First-principles data

A v_Ga^{0} center in Ga2 H2 Sr1 (space group No. 164) (30-atom cell) was studied in PBE, where its density of states within about 0.4 eV of the Fermi energy equals 0.166 states/eV per atom. Lu3 S4 Sc1 (space group No. 221) was studied in r2SCAN, where its density of states within about 0.4 eV of the Fermi energy equals 0.467 states/eV per atom. Within r2SCAN+SOC, Cu2Sb (space group P4/nmm) is found to have a density of states within about 0.4 eV of the Fermi energy of 0.281 states/eV per atom. Within PBE, Ge substituting for Sb (site 5 of 5) in Ga3In2Sb5 (space group R3m) (20% Ge) is found to have a density of states within about 0.4 eV of the Fermi energy of 0.250 states/eV per atom. Within r2SCAN, a Ta_Nb center in Hf1 N3 Nb1 Zr1 (space group No. 44) (20% Ta) is found to have a density of states within about 0.4 eV of the Fermi energy of 0.320 states/eV per atom. An O_i^{0} center in C15 Laves phase BaPd2 (24-atom cell) was studied in LDA, where its density of states within about 0.4 eV of the Fermi energy equals 0.358 states/eV per atom. Within PBE, Mo1 S2 Ta1 Te2 (space group No. 187) is found to have a density of states within about 0.4 eV of the Fermi energy of 0.529 states/eV per atom. Within LDA, HfTi2N3 (space group P-3m1) is found to have a density of states within about 0.4 eV of the Fermi energy of 0.372 states/eV per atom.